Al2InN2As (space group P3m1, #156), (11-20)-oriented surface, 5.2 Å thick film
functional: PBEsol
remark: doubtful: the gap is so narrow that the bands may be crossed or inverted
computed energy gap: 0.13 eV